Mo3Si (Pm-3n), Co on Mo's site by RPBE on r²SCAN geometries -> Co magnetic moment 0.7 μB
TiSi (Pnma), Co on Si's site by optB86b-vdW on r²SCAN geometries -> Co magnetic moment 0 μB
TiSi2 (Fddd), Co migration by the vacancy mechanism, starting from Co on Si's site and a vacancy of Si, whose lowest pair has Co moved to Ti's site, axes a < b < c by optB86b-vdW on r²SCAN geometries -> transition-state cobalt magnetic moment 0 μB
Ni$_3$Si (trinickel silicide) (Pm$\bar{3}$m), vacancy-mediated cobalt diffusion, on the Ni sublattice, in a pair with one Ni vacancy by PBEsol on r²SCAN geometries -> m_Co, lowest-energy state 0 μB
RhAl (rhodium aluminide) (Pm$\bar{3}$m), vacancy-mediated cobalt diffusion, on the Rh sublattice, in a pair with one Rh vacancy by PBEsol on r²SCAN geometries -> transition-state cobalt magnetic moment 0 μB
IrO$_2$ (iridium oxide) (P4$_2$/mnm), vacancy-mediated cobalt diffusion, on the Ir sublattice, in a pair with one Ir vacancy by RPBE on r²SCAN geometries -> m_Co, lowest-energy state 2.47 μB